First-principles data

formula, space group, theory, remark, ΔHf [eV per atom], lab value
TiAuZnAl, F-43m, OFR2, -, -0.3, -
Cu₆SnMoSe₄S₄, Imm2, r2SCAN+rVV10, -, -0.5, -
Pt₂Au, I4/mmm, PBEsol, -, 0.0, -
Nowotny–Juza LiCdP, -, PBEsol, -, -0.5, -
Ta₂Ti₃C₂N₃, P-6m2, vdW-DF-cx, -, -1.0, -
LiPbN, P6₃mc, RPA@r2SCAN, -, 0.0, -
ScPt₂Al, P6₃/mmc, LDA, doubtful: it includes the strain energy of another functional's geometry, -1.2, -
HgMgC4N4S4, I-4, r2SCAN, -, -0.1, -
Pt₅Rh, P4/mmm, PBEsol, -, 0.0, -
Sr₂HgO₃, R-3m, LDA, doubtful: it includes the strain energy of another functional's geometry, -2.3, -
Pb₃ZnSe₃Te, R3m, r2SCAN+rVV10, -, -0.5, -
KAuC₂, P4/mmm, LDA, -, 0.4, -
Cd5S4Se, I-4, r2SCAN, -, -0.8, -
ScZrInGa, P4mm, TPSS, -, -0.5, -
Li₂HfO₃, Cmmm, HSE06, doubtful: two programs disagree under PBEsol, -2.9, "Li2HfO3 (monoclinic, C2/c): formation enthalpy = -1774 kJ/mol, or -3.0644 eV/atom (298 K)"
Ga4Pb, I4/m, PET-OMat-S (machine-learned potential), -, 0.1, -
CaPbTi₂O₆, P4mm, MACE-MPA-0+D3(BJ) (machine-learned potential), -, -2.9, -
K₃Bi₃TeS₂Se₃, Cm, PBEsol, -, -0.8, -
LiYAuGa, F-43m, WC, -, -0.6, -
KIrO₂, P6₃/mmc, r2SCAN, doubtful: two programs disagree under PBEsol, -1.1, -
LiNaAg2Se2, P-3m1, PBEsol, -, -0.6, -
Hg₂MgSe₂Te, Immm, r2SCAN+rVV10, -, -0.5, -
Ta₂NbAu₆, R-3m, PBEsol, -, -0.1, -
In₃BN₂P₂, P-4m2, HSE06, -, 0.1, -